DFT results

Within PW6B95-D3(BJ)//ωB97X-D3(BJ), the gas-phase protolysis Pt(acac)2 + CH3CH(CH3)OH → Pt(CH3CH(CH3)O)(acac) + Hacac (Hacac: acetylacetone (enol), acac: acetylacetonate) (remark: the same calculation in ωB97M-V missed its lab check on activation energies) is found to have an enthalpy of the singlet transition state relative to the separated reactants at 298 K of 102.4 kJ/mol. Within TASK on r2SCAN geometries, AlN:Te (P63mc, [Te] = 1.3×10²¹ cm⁻³, 2.78% of N sites) (dopants neutral and periodically arranged, cell fixed at undoped r2SCAN, Wyckoff site symmetry m, no SOC) (remark: not checked against measurements; one dopant per cell can't show mixed charge states) is found to have a ratio of free-carrier concentration in the host bands to dopant concentration of 0.00. polar orthorhombic (Pca21) Hf0.5Zr0.5O2 with N on 3.12% of the anion sites and compensating vacancies on 1.56% of the O sites ((111) film at 0% biaxial strain, one quasi-random Hf16Zr16O61N2 cell) was studied in r2SCAN (remark: not checked against measurements), where its lattice constant a equals 5.270 Å, its cell length b equals 5.054 Å and its cell length c equals 5.095 Å. Hg on the Ga site in CuAu-I ordered In0.5Ga0.5As (ordered phase of the alloy, minimum-energy defect configuration at each q) was studied in DD-r2SCAN (remark: not checked against measurements), where its defect relaxation volume in charge state -1 at E_F = E_VBM equals 10.3 Å^3, its charge-state -1 relaxation volume, Fermi level pinned to the conduction band edge equals -5.6 Å^3, its formation energy shift per percent of tensile biaxial (001) strain, q = -1, at E_F = E_V equals -22 meV/% and its strain derivative of the defect formation energy, dE_f/dε, for uniaxial tensile stress along [100] (tetragonal cell axes), q = -1, E_F at the VBM equals -11 meV/%. Within r2SCAN, Mg on the Hf site complexed with Zr on the Hf site in monoclinic HfO2 (charge -2, atom: O with 1 Zr at 1.99 Å, 1 Hf at 2.07 Å and 1 Mg at 2.07 Å, 2.0 Å from the defect) is found to have a QTAIM atomic charge of O in the ground state of -1.32 e and an O Bader charge variation ΔQ with respect to the perfect lattice of -0.03 e. Within PBEsol on r2SCAN geometries, an Sb atom occupying an Ir site in amorphous Ir45Ta55 (averaged over sites) (remark: the same calculation in r2SCAN missed its lab check; a learned potential made the glass; only 2 sites gave a value; sites were chosen for an easy hop of the host's atom) is found to have a vacancy-hop activation energy relative to Ir self-diffusion (migration barrier difference minus binding energy) of -1.03 eV. CH2OH adsorbed on Ru(0001) precovered with 1.3 hfac per nm² (1.59 nm² cell, hfac: hexafluoroacetylacetonate) was studied in r2SCAN+rVV10//rev-vdW-DF2 (remark: the same calculation in rev-vdW-DF2 missed its lab check on clean surfaces), where its formation energy (gas-phase references: CH4, H2O, H2) equals 0.40 eV. an extra Ti atom in amorphous Ga2O3 (Fermi level at mid-gap) was studied in r2SCAN (remark: not checked against measurements; a learned potential made the glass), where its lowest-energy charge state equals 4 e.